Simulation summary

With r2SCAN, we obtain for YPd$_{2}$Au$_{8}$(100) in C2/m, #12 (14.4 Å film) a work function φ of 4.71 eV.
Calculations on a thin (101)-oriented layer of Mn$_{2}$Co$_{4}$Ga$_{2}$C (about 8 Å thick (on the ordered crystal's own axes), with Ni for the outermost Co) with PBEsol yield a work function φ of 4.85 eV.
Calculations on a thin (100)-oriented layer of ScCoC$_{2}$ (about 12 Å thick, with Ir for the outermost Co) with PBEsol yield a work function φ of 4.43 eV.
With r2SCAN, we obtain for Hf$_{5}$Zr$_{2}$N$_{2}$(010) in C2/m, #12 (8.8 Å film) a work function φ of 3.46 eV.
Calculations on CoCu$_{3}$Sn$_{6}$(001) in P2$_{1}$/c, #14 (13.7 Å film) with r2SCAN yield a work function φ of 4.34 eV.
With PBEsol, we obtain for Hf$_{2}$NbCN$_{2}$(100) in I4mm, #107 (9.5 Å film) a work function φ of 3.45 eV.
With PBEsol, we obtain for SrRh$_{2}$Ga$_{2}$(100) in P4/nmm, #129 (6.5 Å film) a work function φ of 3.82 eV.
With r2SCAN, we obtain for the (001) surface of CaIrGaAl in C2/m (7.1 Å film) a work function φ of 3.98 eV.